Calculated properties

Q: What does r²SCAN+rVV10 give for Cu2SeS3 [P21]?
A: The mean atomic volume is 16.7 Å³/atom.

Task: estimate the r²SCAN+rVV10 result for nitryl fluoride (NO2F) [Cmcm].
Answer: mean atomic volume 13.0 Å³/atom